Relaxed structures from a DFT study of these cases:
- atomic H on the Mo(100) surface; 1.3 H atoms/nm²
- subsurface interstitial H under the Mo(100) surface; 1.3 H atoms/nm²
- inward diffusion of H at the Mo(100) surface; 1.3 H atoms/nm²
- outward diffusion of H at the Mo(100) surface; 1.3 H atoms/nm²
- the transition state for diffusion of H into the Mo(100) surface; 1.3 H atoms/nm²

They can include metastable forms, forms that only their symmetry keeps from distorting, and reference structures, such as a clean host or a free molecule. Many lattices were held, and may come from another functional. Learned potentials proposed many of the starting structures, and made any amorphous part.

A slab (1 H and 56 Mo atoms), relaxed in rev-vdW-DF2 with the first 16 atoms held:
57
Lattice="8.9059 0 0 0 8.9059 0 0 0 22.9" pbc="T T F"
Mo 2.227 0 5.5
Mo 6.679 0 5.5
Mo 0 2.227 5.5
Mo 4.453 2.227 5.5
Mo 2.227 4.453 5.5
Mo 6.679 4.453 5.5
Mo 0 6.679 5.5
Mo 4.453 6.679 5.5
Mo 0 0 7.074
Mo 4.453 0 7.074
Mo 2.227 2.227 7.074
Mo 6.679 2.227 7.074
Mo 0 4.453 7.074
Mo 4.453 4.453 7.074
Mo 2.227 6.679 7.074
Mo 6.679 6.679 7.074
Mo 2.226 0 8.625
Mo 6.679 0.002 8.624
Mo 0 2.226 8.625
Mo 4.453 2.225 8.624
Mo 2.227 4.456 8.623
Mo 6.679 4.455 8.623
Mo -0.001 6.677 8.623
Mo 4.453 6.677 8.623
Mo 0.002 0.002 10.211
Mo 4.453 0.001 10.211
Mo 2.224 2.225 10.211
Mo 6.679 2.226 10.211
Mo 0.001 4.453 10.211
Mo 4.453 4.452 10.211
Mo 2.225 6.679 10.211
Mo 6.68 6.68 10.21
Mo 2.229 0.003 11.782
Mo 6.675 0.002 11.773
Mo 4.457 2.224 11.773
Mo 8.903 2.223 11.781
Mo 2.229 4.457 11.776
Mo 6.681 4.456 11.777
Mo 4.452 6.676 11.777
Mo 8.904 6.676 11.776
Mo 2.236 2.243 13.353
Mo 6.677 2.246 13.367
Mo 0.001 4.421 13.365
Mo 4.45 4.433 13.372
Mo 2.226 6.712 13.365
Mo 6.683 6.699 13.372
Mo 4.455 8.887 13.367
Mo 8.896 8.889 13.353
Mo 6.643 0.224 14.809
Mo 4.489 2.003 14.809
Mo 2.209 4.689 14.804
Mo 6.655 4.655 14.801
Mo 0.018 6.443 14.804
Mo 4.478 6.477 14.801
Mo 2.121 0.245 14.866
Mo 0.105 1.981 14.866
H 1.114 1.114 16.248

A slab (1 H and 56 Mo atoms), relaxed in rev-vdW-DF2 with the first 16 atoms held:
57
Lattice="8.9059 0 0 0 8.9059 0 0 0 22.9" pbc="T T F"
Mo 2.227 0 5.5
Mo 6.679 0 5.5
Mo 0 2.227 5.5
Mo 4.453 2.227 5.5
Mo 2.227 4.453 5.5
Mo 6.679 4.453 5.5
Mo 0 6.679 5.5
Mo 4.453 6.679 5.5
Mo 0 0 7.074
Mo 4.453 0 7.074
Mo 2.227 2.227 7.074
Mo 6.679 2.227 7.074
Mo 0 4.453 7.074
Mo 4.453 4.453 7.074
Mo 2.227 6.679 7.074
Mo 6.679 6.679 7.074
Mo 2.228 0 8.623
Mo 6.68 0 8.622
Mo 4.451 2.225 8.624
Mo 8.905 2.226 8.623
Mo 2.228 4.452 8.623
Mo 6.682 4.452 8.622
Mo 4.451 6.68 8.623
Mo 8.904 6.679 8.623
Mo 0.002 0 10.212
Mo 4.452 0 10.22
Mo 2.226 2.227 10.213
Mo 6.678 2.226 10.209
Mo 0.002 4.453 10.213
Mo 4.452 4.451 10.212
Mo 2.227 6.679 10.212
Mo 6.678 6.68 10.207
Mo 6.684 0 11.773
Mo 4.45 2.225 11.779
Mo 8.904 2.229 11.774
Mo 2.228 4.452 11.78
Mo 6.686 4.453 11.774
Mo 4.453 6.675 11.772
Mo 8.902 6.678 11.775
Mo 2.23 8.904 11.776
Mo 0.014 0.003 13.36
Mo 2.203 2.222 13.375
Mo 6.653 2.231 13.366
Mo 0.021 4.454 13.371
Mo 4.48 4.459 13.354
Mo 2.201 6.678 13.373
Mo 6.659 6.678 13.364
Mo 4.482 8.897 13.361
Mo 4.232 2.215 14.822
Mo 8.682 2.232 14.802
Mo 2.477 4.441 14.814
Mo 6.885 4.464 14.802
Mo 4.226 6.652 14.814
Mo 8.686 6.698 14.805
Mo 2.412 8.887 14.806
Mo 6.892 8.903 14.798
H 4.287 0.242 15.437

A slab (1 H and 56 Mo atoms), relaxed in rev-vdW-DF2 with the first 16 atoms held:
57
Lattice="8.9059 0 0 0 8.9059 0 0 0 22.9" pbc="T T F"
Mo 2.227 0 5.5
Mo 6.679 0 5.5
Mo 0 2.227 5.5
Mo 4.453 2.227 5.5
Mo 2.227 4.453 5.5
Mo 6.679 4.453 5.5
Mo 0 6.679 5.5
Mo 4.453 6.679 5.5
Mo 0 0 7.074
Mo 4.453 0 7.074
Mo 2.227 2.227 7.074
Mo 6.679 2.227 7.074
Mo 0 4.453 7.074
Mo 4.453 4.453 7.074
Mo 2.227 6.679 7.074
Mo 6.679 6.679 7.074
Mo 2.228 0 8.622
Mo 6.68 0 8.622
Mo 4.452 2.226 8.623
Mo 8.904 2.226 8.623
Mo 2.228 4.453 8.624
Mo 6.682 4.454 8.622
Mo 4.452 6.681 8.624
Mo 8.904 6.68 8.623
Mo 0.002 0 10.213
Mo 4.452 0 10.22
Mo 2.227 2.227 10.212
Mo 6.679 2.226 10.207
Mo 0.001 4.453 10.212
Mo 4.452 4.454 10.212
Mo 2.226 6.679 10.213
Mo 6.678 6.68 10.21
Mo 2.23 0.002 11.775
Mo 6.683 0 11.773
Mo 4.452 2.231 11.772
Mo 8.902 2.228 11.774
Mo 2.228 4.454 11.78
Mo 6.686 4.453 11.774
Mo 4.45 6.681 11.779
Mo 8.903 6.677 11.774
Mo 4.483 0.008 13.361
Mo 2.201 2.227 13.372
Mo 6.659 2.228 13.364
Mo 4.48 4.447 13.355
Mo 0.021 4.452 13.37
Mo 2.203 6.684 13.375
Mo 6.654 6.674 13.366
Mo 0.014 8.902 13.361
Mo 2.413 0.018 14.806
Mo 6.891 0.002 14.798
Mo 8.685 2.21 14.805
Mo 4.225 2.254 14.814
Mo 6.887 4.442 14.803
Mo 2.478 4.464 14.814
Mo 4.231 6.689 14.822
Mo 8.682 6.672 14.803
H 4.298 8.674 15.429

A slab (1 H and 56 Mo atoms), relaxed in rev-vdW-DF2 with the first 16 atoms held:
57
Lattice="8.9059 0 0 0 8.9059 0 0 0 22.9" pbc="T T F"
Mo 2.227 0 5.5
Mo 6.679 0 5.5
Mo 0 2.227 5.5
Mo 4.453 2.227 5.5
Mo 2.227 4.453 5.5
Mo 6.679 4.453 5.5
Mo 0 6.679 5.5
Mo 4.453 6.679 5.5
Mo 0 0 7.074
Mo 4.453 0 7.074
Mo 2.227 2.227 7.074
Mo 6.679 2.227 7.074
Mo 0 4.453 7.074
Mo 4.453 4.453 7.074
Mo 2.227 6.679 7.074
Mo 6.679 6.679 7.074
Mo 2.228 0.001 8.621
Mo 6.678 0.001 8.622
Mo 0.001 2.225 8.622
Mo 4.454 2.225 8.616
Mo 2.227 4.455 8.624
Mo 6.68 4.454 8.623
Mo 0.001 6.678 8.624
Mo 4.453 6.679 8.626
Mo 2.227 2.226 10.209
Mo 6.681 2.225 10.209
Mo 0 4.453 10.208
Mo 4.453 4.454 10.207
Mo 2.226 6.68 10.22
Mo 6.679 6.68 10.214
Mo 0 8.902 10.213
Mo 4.453 8.903 10.222
Mo 4.457 2.229 11.75
Mo 2.223 0.007 11.778
Mo 6.68 0.004 11.775
Mo 8.904 2.225 11.778
Mo 2.216 4.458 11.777
Mo 6.691 4.451 11.782
Mo 4.464 6.664 11.765
Mo 8.899 6.674 11.775
Mo 4.45 4.39 13.346
Mo 4.477 0.063 13.392
Mo 6.681 2.245 13.37
Mo 2.226 2.254 13.36
Mo 0.006 4.432 13.373
Mo 2.175 6.683 13.399
Mo 6.69 6.699 13.379
Mo 8.898 8.885 13.362
H 3.954 7.222 13.593
Mo 6.704 0.203 14.813
Mo 2.165 0.257 14.824
Mo 0.015 2.007 14.814
Mo 4.437 2.089 14.811
Mo 2.222 4.644 14.835
Mo 6.699 4.647 14.827
Mo 8.893 6.463 14.824
Mo 4.538 6.244 14.957

A slab (1 H and 56 Mo atoms), relaxed in rev-vdW-DF2 with the first 16 atoms held:
57
Lattice="8.9059 0 0 0 8.9059 0 0 0 22.9" pbc="T T F"
Mo 2.227 0 5.5
Mo 6.679 0 5.5
Mo 0 2.227 5.5
Mo 4.453 2.227 5.5
Mo 2.227 4.453 5.5
Mo 6.679 4.453 5.5
Mo 0 6.679 5.5
Mo 4.453 6.679 5.5
Mo 0 0 7.074
Mo 4.453 0 7.074
Mo 2.227 2.227 7.074
Mo 6.679 2.227 7.074
Mo 0 4.453 7.074
Mo 4.453 4.453 7.074
Mo 2.227 6.679 7.074
Mo 6.679 6.679 7.074
Mo 2.227 0.002 8.623
Mo 6.679 -0.001 8.624
Mo -0.001 2.227 8.619
Mo 4.449 2.228 8.621
Mo 2.227 4.453 8.62
Mo 6.683 4.452 8.621
Mo 0 6.678 8.622
Mo 4.454 6.68 8.624
Mo 4.452 0 10.215
Mo 2.231 2.22 10.209
Mo 6.67 2.224 10.206
Mo 4.463 4.455 10.206
Mo 8.901 4.459 10.21
Mo 2.228 6.687 10.208
Mo 6.68 6.68 10.215
Mo -0.001 8.898 10.208
Mo 4.447 2.224 11.779
Mo 8.849 2.177 11.758
Mo 2.283 4.503 11.759
Mo 6.685 4.456 11.778
Mo 4.458 6.688 11.782
Mo 8.903 6.68 11.783
Mo 2.229 8.905 11.784
Mo 6.675 8.897 11.781
H 1.112 3.341 12.507
Mo 2.246 2.185 13.435
Mo 6.645 2.23 13.373
Mo 4.488 4.449 13.373
Mo 8.884 4.495 13.435
Mo 2.206 6.687 13.374
Mo 6.657 6.681 13.385
Mo 0.019 8.898 13.373
Mo 4.476 8.904 13.384
Mo 6.889 0.022 14.819
Mo 4.276 2.219 14.836
Mo 8.652 2.183 14.835
Mo 2.482 4.495 14.835
Mo 6.853 4.459 14.834
Mo 4.241 6.659 14.819
Mo 8.698 6.702 14.831
Mo 2.439 8.884 14.832

A slab (1 H and 56 Mo atoms), relaxed in rev-vdW-DF2 with the first 16 atoms held:
57
Lattice="8.9059 0 0 0 8.9059 0 0 0 22.9" pbc="T T F"
Mo 2.227 0 5.5
Mo 6.679 0 5.5
Mo 0 2.227 5.5
Mo 4.453 2.227 5.5
Mo 2.227 4.453 5.5
Mo 6.679 4.453 5.5
Mo 0 6.679 5.5
Mo 4.453 6.679 5.5
Mo 0 0 7.074
Mo 4.453 0 7.074
Mo 2.227 2.227 7.074
Mo 6.679 2.227 7.074
Mo 0 4.453 7.074
Mo 4.453 4.453 7.074
Mo 2.227 6.679 7.074
Mo 6.679 6.679 7.074
Mo 2.226 0.001 8.622
Mo 6.68 0 8.619
Mo 4.454 2.225 8.622
Mo 8.905 2.226 8.619
Mo 2.229 4.455 8.624
Mo 6.682 4.45 8.624
Mo 4.451 6.678 8.624
Mo 8.904 6.682 8.624
Mo 2.234 2.228 10.209
Mo 6.673 2.233 10.213
Mo 0.003 4.462 10.205
Mo 4.453 4.452 10.214
Mo 2.226 6.68 10.214
Mo 6.677 6.671 10.205
Mo 0.007 8.9 10.213
Mo 4.445 8.904 10.209
Mo 2.232 0 11.783
Mo 4.448 2.226 11.783
Mo 0.043 2.269 11.752
Mo 2.235 4.458 11.779
Mo 6.683 4.452 11.788
Mo 4.444 6.674 11.779
Mo 8.902 6.681 11.789
Mo 6.637 8.863 11.752
H 7.793 1.114 12.576
Mo 2.208 2.228 13.383
Mo 6.611 2.263 13.442
Mo 0.023 4.455 13.369
Mo 4.468 4.459 13.377
Mo 2.211 6.673 13.376
Mo 6.655 6.678 13.37
Mo 0.069 8.869 13.442
Mo 4.472 8.905 13.383
Mo 4.237 2.239 14.824
Mo 8.716 2.277 14.827
Mo 2.436 4.46 14.818
Mo 6.909 4.473 14.838
Mo 4.243 6.673 14.818
Mo 8.676 6.66 14.838
Mo 2.443 8.893 14.824
Mo 6.869 8.853 14.828

A slab (1 H and 56 Mo atoms), relaxed in rev-vdW-DF2 with the first 16 atoms held:
57
Lattice="8.9059 0 0 0 8.9059 0 0 0 22.9" pbc="T T F"
Mo 2.227 0 5.5
Mo 6.679 0 5.5
Mo 0 2.227 5.5
Mo 4.453 2.227 5.5
Mo 2.227 4.453 5.5
Mo 6.679 4.453 5.5
Mo 0 6.679 5.5
Mo 4.453 6.679 5.5
Mo 0 0 7.074
Mo 4.453 0 7.074
Mo 2.227 2.227 7.074
Mo 6.679 2.227 7.074
Mo 0 4.453 7.074
Mo 4.453 4.453 7.074
Mo 2.227 6.679 7.074
Mo 6.679 6.679 7.074
Mo 2.228 0 8.63
Mo 6.677 0 8.627
Mo 4.45 2.226 8.63
Mo 8.902 2.216 8.624
Mo 2.227 4.45 8.627
Mo 6.671 4.444 8.622
Mo 0.018 6.699 8.552
Mo 4.441 6.677 8.623
Mo 4.445 0 10.219
Mo 8.903 0.008 10.225
Mo 2.226 2.218 10.22
Mo 6.671 2.22 10.219
Mo 0.015 4.389 10.223
Mo 4.447 4.443 10.219
H 8.391 6.164 10.224
Mo 2.232 6.677 10.223
Mo 6.615 6.693 10.221
Mo 6.681 0.001 11.8
Mo 4.449 2.225 11.788
Mo 8.9 2.214 11.801
Mo 6.673 4.441 11.806
Mo 2.231 4.451 11.798
Mo 4.435 6.676 11.797
Mo 2.229 8.904 11.796
Mo 0.016 6.702 11.891
Mo 0.029 0.013 13.408
Mo 4.472 0 13.383
Mo 2.208 2.225 13.382
Mo 6.654 2.224 13.387
Mo 0.028 4.443 13.394
Mo 4.471 4.45 13.386
Mo 2.219 6.68 13.408
Mo 6.642 6.68 13.392
Mo 2.445 0.005 14.831
Mo 4.242 2.227 14.823
Mo 8.683 2.233 14.831
Mo 2.437 4.443 14.829
Mo 6.906 4.462 14.834
Mo 4.262 6.673 14.824
Mo 8.669 6.681 14.841
Mo 6.892 8.896 14.833

A slab (1 H and 56 Mo atoms), relaxed in rev-vdW-DF2 with the first 16 atoms held:
57
Lattice="8.9059 0 0 0 8.9059 0 0 0 22.9" pbc="T T F"
Mo 2.227 0 5.5
Mo 6.679 0 5.5
Mo 0 2.227 5.5
Mo 4.453 2.227 5.5
Mo 2.227 4.453 5.5
Mo 6.679 4.453 5.5
Mo 0 6.679 5.5
Mo 4.453 6.679 5.5
Mo 0 0 7.074
Mo 4.453 0 7.074
Mo 2.227 2.227 7.074
Mo 6.679 2.227 7.074
Mo 0 4.453 7.074
Mo 4.453 4.453 7.074
Mo 2.227 6.679 7.074
Mo 6.679 6.679 7.074
Mo 2.228 0 8.628
Mo 6.679 0.01 8.62
Mo 0.001 2.217 8.62
Mo 4.451 2.226 8.628
Mo 6.674 4.446 8.617
Mo 2.237 4.452 8.618
Mo 0.006 6.686 8.617
Mo 4.443 6.681 8.618
Mo 0.001 0.003 10.216
Mo 4.449 0.005 10.216
Mo 2.23 2.222 10.216
Mo 6.678 2.223 10.216
Mo 0.047 4.409 10.186
Mo 4.452 4.451 10.215
Mo 2.228 6.681 10.215
Mo 6.633 6.724 10.186
H 7.793 5.566 10.995
Mo 2.233 0.002 11.789
Mo 6.683 0.004 11.794
Mo 4.446 2.224 11.79
Mo 8.902 2.222 11.793
Mo 6.635 4.401 11.835
Mo 2.235 4.454 11.788
Mo 0.045 6.731 11.835
Mo 4.444 6.679 11.788
Mo 0.03 0.013 13.399
Mo 4.472 0.001 13.378
Mo 2.208 2.227 13.378
Mo 6.649 2.214 13.4
Mo 0.036 4.448 13.389
Mo 4.456 4.448 13.399
Mo 2.223 6.685 13.399
Mo 6.644 6.684 13.388
Mo 2.437 0.001 14.821
Mo 4.242 2.227 14.822
Mo 8.694 2.243 14.827
Mo 2.4 4.451 14.816
Mo 6.913 4.451 14.831
Mo 4.28 6.683 14.816
Mo 8.672 6.68 14.831
Mo 6.892 8.887 14.827

A slab (1 H and 56 Mo atoms), relaxed in rev-vdW-DF2 with the first 16 atoms held:
57
Lattice="8.9059 0 0 0 8.9059 0 0 0 22.9" pbc="T T F"
Mo 2.227 0 5.5
Mo 6.679 0 5.5
Mo 0 2.227 5.5
Mo 4.453 2.227 5.5
Mo 2.227 4.453 5.5
Mo 6.679 4.453 5.5
Mo 0 6.679 5.5
Mo 4.453 6.679 5.5
Mo 0 0 7.074
Mo 4.453 0 7.074
Mo 2.227 2.227 7.074
Mo 6.679 2.227 7.074
Mo 0 4.453 7.074
Mo 4.453 4.453 7.074
Mo 2.227 6.679 7.074
Mo 6.679 6.679 7.074
Mo 2.226 0.006 8.624
Mo 6.679 0 8.624
Mo 4.452 2.228 8.626
Mo 8.905 2.228 8.625
Mo 2.226 4.447 8.619
Mo 6.679 4.453 8.626
Mo 4.459 6.68 8.619
Mo 8.899 6.681 8.624
Mo 4.455 0.005 10.215
Mo 8.898 0.008 10.21
Mo 2.223 2.238 10.211
Mo 6.679 2.227 10.216
Mo 4.454 4.452 10.217
Mo 8.902 4.453 10.215
Mo 2.247 6.658 10.162
Mo 6.665 6.682 10.21
Mo 6.677 0.007 11.785
Mo 2.253 0.07 11.794
Mo 4.45 2.236 11.786
Mo 8.897 2.232 11.788
Mo 2.227 4.449 11.791
Mo 6.673 4.454 11.784
Mo 4.454 6.681 11.791
Mo 8.826 6.659 11.794
H 1.656 7.243 11.797
Mo 0.016 0.007 13.398
Mo 4.479 0.002 13.388
Mo 2.203 2.24 13.383
Mo 6.658 2.232 13.376
Mo 0.021 4.451 13.387
Mo 4.473 4.455 13.387
Mo 6.642 6.682 13.392
Mo 2.229 6.659 13.475
Mo 2.444 0.039 14.833
Mo 6.887 0.011 14.818
Mo 4.246 2.215 14.821
Mo 8.697 2.227 14.82
Mo 2.445 4.433 14.841
Mo 6.892 4.456 14.818
Mo 4.28 6.673 14.842
Mo 8.684 6.674 14.824

A slab (1 H and 56 Mo atoms), relaxed in rev-vdW-DF2 with the first 16 atoms held:
57
Lattice="8.9059 0 0 0 8.9059 0 0 0 22.9" pbc="T T F"
Mo 2.227 0 5.5
Mo 6.679 0 5.5
Mo 0 2.227 5.5
Mo 4.453 2.227 5.5
Mo 2.227 4.453 5.5
Mo 6.679 4.453 5.5
Mo 0 6.679 5.5
Mo 4.453 6.679 5.5
Mo 0 0 7.074
Mo 4.453 0 7.074
Mo 2.227 2.227 7.074
Mo 6.679 2.227 7.074
Mo 0 4.453 7.074
Mo 4.453 4.453 7.074
Mo 2.227 6.679 7.074
Mo 6.679 6.679 7.074
Mo 2.234 0.007 8.618
Mo 6.672 0.001 8.62
Mo 4.452 2.227 8.629
Mo 8.904 2.235 8.62
Mo 2.229 4.444 8.62
Mo 6.681 4.453 8.629
Mo 4.46 6.678 8.621
Mo 8.898 6.672 8.618
Mo 4.458 0 10.214
Mo 8.864 0.043 10.184
Mo 2.226 2.231 10.216
Mo 6.675 2.23 10.215
Mo 0 4.449 10.216
Mo 4.457 4.449 10.215
Mo 2.268 6.637 10.184
Mo 6.674 6.679 10.214
H 1.113 7.793 11.027
Mo 6.683 0 11.793
Mo 2.283 0.051 11.833
Mo 4.454 2.231 11.79
Mo 8.904 2.23 11.792
Mo 2.228 4.45 11.792
Mo 6.679 4.448 11.79
Mo 8.849 6.628 11.833
Mo 4.45 6.68 11.793
Mo 0.016 0.005 13.391
Mo 4.49 0.006 13.395
Mo 2.206 2.239 13.398
Mo 6.66 2.229 13.38
Mo 0.02 4.44 13.398
Mo 4.473 4.45 13.38
Mo 2.211 6.674 13.391
Mo 6.643 6.674 13.394
Mo 2.45 0.006 14.83
Mo 4.247 2.225 14.825
Mo 8.693 2.208 14.826
Mo 2.441 4.472 14.827
Mo 6.884 4.455 14.825
Mo 4.233 6.681 14.828
Mo 8.683 6.674 14.829
Mo 6.898 8.905 14.828

A slab (1 H and 56 Mo atoms), relaxed in rev-vdW-DF2 with the first 16 atoms held:
57
Lattice="8.9059 0 0 0 8.9059 0 0 0 22.9" pbc="T T F"
Mo 2.227 0 5.5
Mo 6.679 0 5.5
Mo 0 2.227 5.5
Mo 4.453 2.227 5.5
Mo 2.227 4.453 5.5
Mo 6.679 4.453 5.5
Mo 0 6.679 5.5
Mo 4.453 6.679 5.5
Mo 0 0 7.074
Mo 4.453 0 7.074
Mo 2.227 2.227 7.074
Mo 6.679 2.227 7.074
Mo 0 4.453 7.074
Mo 4.453 4.453 7.074
Mo 2.227 6.679 7.074
Mo 6.679 6.679 7.074
Mo 2.226 0.002 8.622
Mo 6.679 0.001 8.619
Mo 4.453 2.225 8.621
Mo 8.905 2.225 8.62
Mo 2.226 4.453 8.623
Mo 6.679 4.451 8.623
Mo 0 6.677 8.624
Mo 4.453 6.677 8.625
Mo 0 -0.001 10.214
Mo 4.454 -0.001 10.211
Mo 2.226 2.227 10.213
Mo 6.679 2.228 10.219
Mo 0.001 4.453 10.21
Mo 4.453 4.453 10.209
Mo 2.226 6.68 10.214
Mo 6.68 6.678 10.214
Mo 2.222 0.003 11.776
Mo 4.451 2.221 11.771
Mo 8.902 2.222 11.769
Mo 2.23 4.458 11.774
Mo 6.681 4.455 11.778
Mo 0.003 6.682 11.779
Mo 4.454 6.675 11.778
Mo 6.679 8.899 11.762
Mo 6.673 2.239 13.37
Mo 2.23 2.252 13.365
Mo 0.008 4.433 13.358
Mo 4.458 4.433 13.368
Mo 2.229 6.704 13.371
Mo 6.684 6.712 13.373
Mo -0.001 8.894 13.384
Mo 4.449 8.883 13.367
Mo 6.653 0.134 14.779
Mo 2.212 0.217 14.809
Mo 4.408 2.014 14.802
Mo 8.886 2.068 14.797
Mo 6.686 4.623 14.812
Mo 2.25 4.662 14.801
Mo 0.004 6.452 14.808
Mo 4.48 6.46 14.816
H 6.974 2.611 15.346

A slab (1 H and 56 Mo atoms), relaxed in rev-vdW-DF2 with the first 16 atoms held:
57
Lattice="8.9059 0 0 0 8.9059 0 0 0 22.9" pbc="T T F"
Mo 2.227 0 5.5
Mo 6.679 0 5.5
Mo 0 2.227 5.5
Mo 4.453 2.227 5.5
Mo 2.227 4.453 5.5
Mo 6.679 4.453 5.5
Mo 0 6.679 5.5
Mo 4.453 6.679 5.5
Mo 0 0 7.074
Mo 4.453 0 7.074
Mo 2.227 2.227 7.074
Mo 6.679 2.227 7.074
Mo 0 4.453 7.074
Mo 4.453 4.453 7.074
Mo 2.227 6.679 7.074
Mo 6.679 6.679 7.074
Mo 2.227 0.001 8.622
Mo 6.679 0.001 8.621
Mo -0.001 2.225 8.622
Mo 4.452 2.225 8.617
Mo 2.226 4.455 8.623
Mo 6.68 4.456 8.623
Mo -0.001 6.678 8.623
Mo 4.453 6.678 8.626
Mo 2.225 2.226 10.209
Mo 6.679 2.225 10.208
Mo 0 4.453 10.209
Mo 4.453 4.453 10.207
Mo 2.226 6.68 10.213
Mo 6.68 6.68 10.22
Mo 0 8.903 10.213
Mo 4.453 8.903 10.221
Mo 2.227 0.005 11.776
Mo 6.683 0.008 11.777
Mo 0.002 2.225 11.778
Mo 4.45 2.229 11.751
Mo 2.217 4.452 11.783
Mo 6.689 4.458 11.776
Mo 0.007 6.675 11.773
Mo 4.442 6.665 11.763
Mo 4.457 4.389 13.347
Mo 4.432 0.061 13.39
Mo 2.227 2.245 13.37
Mo 6.681 2.254 13.36
Mo 8.9 4.434 13.373
Mo 2.214 6.7 13.379
Mo 6.729 6.686 13.398
Mo 0.007 8.886 13.363
H 4.942 7.216 13.581
Mo 2.204 0.204 14.814
Mo 6.738 0.253 14.823
Mo 8.892 2.008 14.814
Mo 4.471 2.083 14.812
Mo 2.209 4.647 14.825
Mo 6.68 4.646 14.834
Mo 0.015 6.469 14.821
Mo 4.368 6.248 14.955
